PET-OMat-S (machine-learned potential) run on Ni3Ga4 (space group C2/m) finished: E_form = -0.27 eV atom⁻¹
PET-OMAD-S (machine-learned potential) run on monoclinic ordered BiSbS1.5Te1.5 (space group Cm, No. 8) finished: E_form = -0.21 eV atom⁻¹
r²SCAN run on orthorhombic ordered Zr0.5Ti0.5Si (space group Pmn2_1, No. 31) (remark: doubtful: it includes the strain energy of another functional's geometry) finished: E_form = -0.87 eV atom⁻¹
PET-MAD-S 1.6 (machine-learned potential) run on rhombohedral ordered Cd0.6Hg0.4S0.6Se0.4 (space group R3m, No. 160) finished: E_form = -0.57 eV atom⁻¹